First-principles data

Zr3AuC (Cmcm, orthorhombic) by DFT-r2SCAN => elastic constant (C11) 270 GPa, elastic constant (C12) 109 GPa, elastic constant (C13) 92.9 GPa, elastic constant (C22) 198 GPa, elastic constant (C23) 101 GPa, elastic constant (C33) 285 GPa
K2Hg3Ge2S8 (C2, monoclinic) by r2SCAN+rVV10 => elastic constant (C46) 0.1 GPa
Ba2Cu(PO4)2 (C2/m) by DFT-r2SCAN => elastic constant (C44) 14.0 GPa, elastic constant (C55) 27.2 GPa, elastic constant (C66) 20.7 GPa, elastic constant (C15) 1.3 GPa, elastic constant (C25) 5.4 GPa, elastic constant (C35) -4.6 GPa
Y5ZrRh6 (Immm, orthorhombic) by DFT-r2SCAN => elastic constant (C11) 171 GPa, elastic constant (C12) 106 GPa, elastic constant (C13) 92.9 GPa, elastic constant (C22) 159 GPa, elastic constant (C23) 108 GPa, elastic constant (C33) 166 GPa
MnInHfS3 (Cmcm) by DFT-r2SCAN => elastic constant (C44) 24.0 GPa, elastic constant (C55) 34.3 GPa, elastic constant (C66) 8.3 GPa
ScRu6As4 (P-6m2, hexagonal) by DFT-r2SCAN => elastic constant (C11) 360 GPa, elastic constant (C12) 152 GPa, elastic constant (C13) 168 GPa, elastic constant (C33) 307 GPa, elastic constant (C44) 98.8 GPa
Sr2Au3Ga (Pmm2, orthorhombic) by DFT-r2SCAN => elastic constant (C11) 55.1 GPa, elastic constant (C12) 40.1 GPa, elastic constant (C13) 33.7 GPa, elastic constant (C22) 103 GPa, elastic constant (C23) 73.1 GPa, elastic constant (C33) 103 GPa
C8H22MnSi2 (P-1, triclinic) by r2SCAN+rVV10 => elastic constant (C11) 33.3 GPa, elastic constant (C12) 4.7 GPa, elastic constant (C13) 5.3 GPa, elastic constant (C22) 17.2 GPa, elastic constant (C23) 7.4 GPa, elastic constant (C33) 21.5 GPa